Simulation summary

Compound	Space group	Case	Theory	Remark	Result	observed
Hf₂ZrS₃Se₃	P3m1	Cl-on-S substitution (site 3 of 3), 1 out of 12	SevenNet-0+D3(BJ) (machine-learned potential)	-	ΔE_sub -0.42 eV	-
HfZrO₄ (HZO)	P2₁	neutral O interstitial, 24-atom cell, chemical potentials of the pure elements	r2SCAN+rVV10	doubtful: it includes the strain energy of another functional's geometry	defect formation energy 1.27 eV	-
As₂S₃ (arsenic(III) sulfide)	C2/m	neutral As monovacancy (3-fold site), As-rich limit, 30-atom supercell	LAK	doubtful: it includes the strain energy of another functional's geometry	defect formation energy 1.10 eV	-
chalcopyrite lithium indium telluride	-	neutral Te antisite on the In site, supercell of 32 atoms	LDA	doubtful	net spin magnetic moment per cell 0.005 μ_B; largest on-site spin moment 0.002 μ_B	-
TaMo(1 0 0)	Cmmm	slab thickness = 6.4 Å	PBE	doubtful: it includes the strain energy of another functional's geometry	surface formation energy 3.36 J/m^2	-
RuCu₂Al₆(101̄0)	P3̄m1	slab thickness = 3.5 Å	r2SCAN	-	calculated bandgap 0.00 eV	-
Co₂Pd	Immm	-	PBEsol	-	mean density of states in a window of roughly ±0.2 eV centred on EF 1.113 states/eV per atom; Fermi velocity averaged over the Fermi surface 2.906 10⁵ m/s; degree of spin polarisation around EF -75.13 %; largest on-site spin moment 1.744 μ_B	-
CrB	-	(001) film, about 9 Å thick, with Mo for the outermost Cr	PBEsol	-	work function Φ 4.32 eV	-
W2S3Te	Pmn21	sheet, 1 layer	PBE+D3(BJ)	-	average nearest-neighbour interatomic distance 2.459 Å; thickness between the outermost atoms 3.531 Å; unit-cell edge length a 3.245 Å; cell length b 5.577 Å	-
CuZnAl₄	I422	-	AM05	-	atomic volume 15.1 Å3/atom	-
wurtzite indium(III) arsenide(101̄0)	P6₃mc	slab thickness = 11.2 Å	PET-MAD-S 1.6 (machine-learned potential)	-	surface formation energy 0.50 J/m^2	InAs (F-43m): surface energy = 0.43 J/m² (single crystal, (110) face, indentation)
Ga₂Al₃As₅(1 0 0)	I4̄m2	slab thickness = 6.1 Å	rSCAN	doubtful: it includes the strain energy of another functional's geometry	surface formation energy 0.84 J/m^2	-
ScTiFe₂O₆	R3	-	PBE	not the ground state	largest on-site spin moment 3.847 μ_B; enthalpy of mixing ΔH_mix from the R32 end members TiFeO₃ and ScFeO₃ -31.83 meV atom⁻¹	-
SrFe₂As₂ (Sr-122)	I4/mmm	(1 0 1)-oriented surface, slab thickness = 7.5 Å	PET-OMat-S (machine-learned potential)	-	surface formation energy 0.88 J/m^2	-
RuCuAl₂	P4/mmm	Sn-on-Al substitution, 1 out of 16	PET-MAD-S 1.6 (machine-learned potential)	-	ΔE_sub 1.66 eV	-
Cs2Se	Pnma	(001) surface, 5.3 Å film	PBEsol	-	valence band maximum below the vacuum level 2.32 eV	-
CrTaO4	Cmmm	(100) surface, 9.7 Å film	PBEsol	-	net spin moment 0.49 Bohr magnetons per atom	-
Nb6InPb	Pm-3	-	MS2	-	mean density of states in a window of roughly ±0.4 eV centred on EF 1.225 states/eV per atom	-
CeLaFe₂Si₂	P4mm	Ba-on-La substitution, 1 out of 4	PW91	doubtful: it includes the strain energy of another functional's geometry	ΔE_sub 1.40 eV	-
BC2As	Pmm2	neutral H interstitial, under +1% of biaxial strain in the (100) plane, 32-atom cell	PBE+D3(BJ)	doubtful	mean density of states in a window of roughly ±0.4 eV centred on EF 0.098 states/eV per atom	-
Zr2GeSi3O12	P2	-	PBEsol	-	electron band mass 1.00 m_e	-
InGaSe₂	P3̄m1	2D sheet, 2 ML	PBEsol+D3(BJ)	doubtful	valence band maximum below the vacuum level 5.80 eV	-
D023 ZrAl3	I4/mmm	neutral Al vacancy (site 3 of 3), 32-atom cell, Zr-rich	PET-OMat-S (machine-learned potential)	-	defect formation energy 0.89 eV	-
YMnAs₂	P4/nmm	-	PBE	-	net spin moment 0.47 Bohr magnetons per atom	-
Cu3Au-type HfRh₃(1 1 1)	-	slab thickness = 6.7 Å	PBEsol	-	mean density of states in a window of roughly ±0.2 eV centred on EF 1.150 states/eV per atom	-
KTlCl₂(101̄0)	P3̄m1	slab thickness = 3.7 Å	LDA	doubtful: it includes the strain energy of another functional's geometry	surface formation energy 0.23 J/m^2	-
rock-salt silver(I) chloride	Fm3̄m	-	GFN1-xTB (tight binding)	-	calculated largest energy gap near the Fermi level 1.877 eV; calculated E_LUMO − E_HOMO 1.877 eV	band gap = 3.25 eV (0 K, indirect)
AlWMo	I4mm	(100) surface, 6.5 Å film	optB88-vdW	-	work function Φ 3.78 eV	-
W2Mo	I4/mmm	-	PBEsol	-	mean density of states in a window of roughly ±0.2 eV centred on EF 0.513 states/eV per atom	-
ScInGaN3	Imm2	neutral N interstitial, under -2.4% of biaxial strain in the (001) plane ({001} on the underlying tetragonal axes), 30-atom cell, from the pure elements	LDA	doubtful: it includes the strain energy of another functional's geometry	defect formation energy 1.44 eV	-
SnGe	R3̄m	-	PBE	doubtful	mean density of states in a window of roughly ±0.2 eV centred on EF 0.058 states/eV per atom	-
Hg3S2Se	I-4m2	(100) surface, 8.4 Å film	PBEsol	-	electron affinity 4.81 eV	-